First-principles data

- LaAuGa2Al4 (space group P4/mmm): MACE-MPA-0 (machine-learned potential) compression modulus 89 GPa
- CaScMg4Cu4 (space group P-1): MACE-MPA-0 (machine-learned potential) compression modulus 48 GPa
- LaPt₂Zn₂ (space group #139): PET-OMAD-S (machine-learned potential) compression modulus 110 GPa
- HfTiMoNi (space group F-43m): MACE-MPA-0 (machine-learned potential) compression modulus 149 GPa
- Si₃Ge₂C₃ (space group #5): r2SCAN compression modulus 159 GPa
- Ti₂Pt₆CuAg₃ (space group #8): EAM (force field) (remark: doubtful: it relaxed to a cell whose proportions differ from the given one's by over 8%) compression modulus 198 GPa
- Sc₃GaO (space group #47): SevenNet-l3i5 (machine-learned potential) compression modulus 86 GPa
- LiAgAl₂S₄ (space group #82): PBEsol compression modulus 59 GPa
- CrRh₂ (space group #189): PBEsol compression modulus 291 GPa
- ordered CdAl₀.₅In₁.₅O₄ (space group #166): HSE06 compression modulus 154 GPa
- HfNi₈ (space group #139): PET-OMat-S (machine-learned potential) compression modulus 189 GPa
- Zr3TaAl2C2 (space group Cm): SevenNet-0 (machine-learned potential) compression modulus 126 GPa
- K₂TeI₃Br (space group #42): r2SCAN compression modulus 10 GPa
- HfPdZn4 (space group P4/mmm): PET-OMAD-S (machine-learned potential) compression modulus 117 GPa
- C40 NbGe₂: PET-MAD-S 1.6 (machine-learned potential) compression modulus 138 GPa
- SnGe₂Te₆ (space group #15): PET-OMat-S (machine-learned potential) compression modulus 16 GPa